compound; method; remark; result
interface between Ir(111) and corundum-type Ga2O3(01−12); r2SCAN+rVV10; this method failed a lab check: a work of adhesion's change between two substrates; "ideal work of separation (W_sep) 1.78 J/m²; effective work of adhesion min(W_sep, 2γ_metal) 1.78 J/m²; contact angle θ 113 °"
Ir(111) (Fm-3m) grown on GeO2(10-10) (P3121), lattice match 2; r2SCAN+rVV10; -; minimum atom–atom distance between film and substrate 1.98 Å